Calculated properties

[r2SCAN meta-GGA] BiScTe₃ (bismuth scandium telluride) (#160), nanosheet, 1-layer (remark: doubtful): IP = 5.43 eV
[DFT (PBEsol)] Co-Ni-Zn compound Co₂Ni₈Zn (#12), (100) face, thickness t = 6.1 Å: net magnetic moment μ = 0.79 μ_B/atom
[rev-vdW-DF2] CoCrS₂Br₂ (#11), nanosheet, 1-layer (remark: doubtful): cleaving energy = 0.29 J m-2
[r2SCAN meta-GGA] Ni3Cu4 (C2/m), (001) surface, 15.6 Å film: mean nearest-neighbour distance = 2.388 angstrom, vertical distance between the film's topmost and bottommost nuclei = 14.99 angstrom, shortest interatomic contact = 2.344 angstrom